According to DFT-r2SCAN, Mn5FeGe2 (Amm2) has a length of lattice vector a of 4.368 angstrom, a cell length b of 5.523 angstrom, a unit cell dimension c of 9.259 angstrom, a mass density of 7.074 g/cm^3 and an average nearest-neighbor distance of 2.664 angstrom.
At the PBE+D3(BJ) level, Hf2ZrTiS8 (P2/m) ((001) in-plane biaxial strain of -3%) shows a length of lattice vector a of 5.970 angstrom, a cell length b of 3.449 angstrom, a unit cell dimension c of 11.49 angstrom, a mass density of 5.283 g/cm^3, an average nearest-neighbor distance of 2.473 angstrom and a d_min(S–first shell) of 2.425 angstrom.
At the DFT-PBE level, Pb2ScTaS6 (C2/m) shows a length of lattice vector a of 11.79 angstrom, a cell length b of 6.926 angstrom, a unit cell dimension c of 6.969 angstrom, a mass density of 5.979 g/cm^3 and an average nearest-neighbor distance of 2.555 angstrom.
At the DFT-PBEsol level, YFe2 (P63/mmc) (no spin) shows a length of lattice vector a of 4.924 angstrom, a unit cell dimension c of 8.316 angstrom, a mass density of 7.630 g/cm^3 and an average nearest-neighbor distance of 2.611 angstrom.
At the DFT-PBE level, Ga4PAs3 (R3m) ([0001] axis strained uniaxially by -4.5%) shows a length of lattice vector a of 4.057 angstrom, a unit cell dimension c of 37.62 angstrom, a mass density of 4.966 g/cm^3, an average nearest-neighbor distance of 2.404 angstrom, a d_min(As–first shell) of 2.424 angstrom and a distance from As to its farthest first-shell neighbor of 2.462 angstrom.
At the DFT-PBEsol level, rutile TiO2 (P42/mnm) (+1% biaxial strain in the (001) plane) shows a length of lattice vector a of 4.640 angstrom, a unit cell dimension c of 2.924 angstrom, a mass density of 4.212 g/cm^3, an average nearest-neighbor distance of 1.944 angstrom, a d_min(O–first shell) of 1.944 angstrom and a distance from O to its farthest first-shell neighbor of 2.000 angstrom. In the lab, unstrained TiO2 (rutile, P42/mnm) shows a = 4.584, c = 2.953 Å and a density of 4.17 g/cm³.
At the DFT-PBEsol level, Rb2TeCl3I3 (R3m) shows a length of lattice vector a of 7.963 angstrom, a unit cell dimension c of 18.64 angstrom, a mass density of 3.824 g/cm^3 and an average nearest-neighbor distance of 2.919 angstrom.
At the DFT-PBEsol level, GeSi5 (C2/m) ([010] axis strained uniaxially by -2%) shows a length of lattice vector a of 20.22 angstrom, a cell length b of 3.801 angstrom, a unit cell dimension c of 6.739 angstrom, a mass density of 2.903 g/cm^3, an average nearest-neighbor distance of 2.351 angstrom and a d_min(Si–first shell) of 2.341 angstrom.